According to DFT (PBEsol), the (010) surface of La6SbBi5 in C2/m (6.9 Å film) has an electron work function of 3.52 eV.
According to WC, the (100) surface of Al5 Ba1 Ni1 Pt1 in Imm2 (film 10.3 angstroms in thickness) has an electron work function of 3.44 eV.
According to rVV10, the (101̄0) surface of Cd2 Pb4 Se5 Te1 in P3̄m1 (film 11.0 angstroms in thickness) has a valence band maximum below the vacuum level of 5.20 eV.
According to DFT-LDA, the (110) surface of Co1 Cu2 Ni3 in P4mm (film 7.0 angstroms in thickness) has a total magnetic moment per atom of 0.53 μ_B/atom.